[DFT-r2SCAN] Fe2TaGa (110) surface [Fm-3m]: work function Φ = 4.72 eV
[DFT-r2SCAN] Ni2Ga2Al (01-11) surface [P-3m1], spin-restricted: work function Φ = 4.50 eV
[DFT-r2SCAN] Sc2GaAl5 [P4/mmm], (111) surface: work function Φ = 4.02 eV
[DFT-r2SCAN] TaPdPt2 [Pmmn], (001) surface: work function Φ = 5.12 eV
[DFT-PBEsol] PdHgAs (102) surface [I4/mmm]: work function Φ = 4.52 eV
[DFT-r2SCAN] CuTi3S6 (2-1-16) surface [R-3]: work function Φ = 5.22 eV
[DFT-r2SCAN] V2Ru4ZnSn (201) surface [P4/mmm]: work function Φ = 4.35 eV
[r2SCAN+rVV10] MgSb2 (114) surface [Immm]: work function Φ = 4.36 eV
[DFT-r2SCAN] PrOs2 [Fd-3m], (111) surface: work function Φ = 2.45 eV
[r2SCAN+rVV10] KGaAl2SnP4 (11-20) surface [R3m]: work function Φ = 4.41 eV
[DFT-r2SCAN] TaIrAl (112) surface [Cmcm]: work function Φ = 4.64 eV
[r2SCAN+rVV10] CsIn2Sb2 [P-3m1], (10-11) surface: work function Φ = 3.25 eV
[DFT-r2SCAN] Hf2Zr2CuAu (110) surface [P4/mmm]: work function Φ = 3.88 eV
[DFT-r2SCAN] Mg3Pt3Ge4 (111) surface [Im-3m]: work function Φ = 4.06 eV
[DFT-r2SCAN] Sc2Ti5Ge2N10 (0001) surface [P-3m1]: work function Φ = 5.19 eV
[DFT-r2SCAN] Ta3W4B2 [Cmmm], (151) surface: work function Φ = 4.18 eV
[r2SCAN+rVV10] BiAlSe2 [R-3m], (01-12) surface: work function Φ = 4.73 eV
[DFT-r2SCAN] ThBeSi (10-13) surface [P6_3/mmc]: work function Φ = 3.53 eV
[r2SCAN+rVV10] Sr6Ca2YO9 [P-31m], (2-1-12) surface: work function Φ = 3.00 eV
[r2SCAN+rVV10] Au2Bi3 (20-21) surface [P6_3/mmc]: work function Φ = 4.07 eV
[DFT-r2SCAN] cobalt diarsenide (100) surface [P2_1/c], spin-restricted: work function Φ = 4.99 eV
[DFT-r2SCAN] TiNiZn2 [F-43m], (210) surface, no spin: work function Φ = 4.30 eV
[r2SCAN+rVV10] ScTa2S6 [C2/m], (001) surface: work function Φ = 5.41 eV
[r2SCAN+rVV10] ScAgCd (110) surface [I4mm]: work function Φ = 4.18 eV